Calculated properties

formula  system  functional  remark  shortest bond length Cl-Pt (to the surface) [Å]  longest bond length Cl-Pt (to the surface) [Å]  height above the adsorbate-free surface's top heavy atom [Å]
uncovered (111) face of platinum  Cl atom (bonded to 3 Pt of the surface) of reacted SiMe3Cl (split into C3H9Si (on Pt) and Cl (on Pt)), adsorbed at a surface density of 0.94 × 10¹⁴ per cm²  r²SCAN+rVV10  other products may be lower  2.47  2.49  1.8